1. bare θ-TaN(0001), ending in Ta, surface Ta atom (bonded to 3 N, and to O of the adsorbate; level with the adsorbate-free surface's top heavy atom) beside reacted EtOH (split into C2H5O (on Ta) and H (on Ta)), adsorption density 1.12 nm⁻²: RPBE ΔSCF on r²SCAN+rVV10 geometries (remark: its lab check passed, but had no case like this; the surface is metastable, as it has a lower form; other products may be lower) Ta 4f7/2 BE shift from the substrate signal -0.51 eV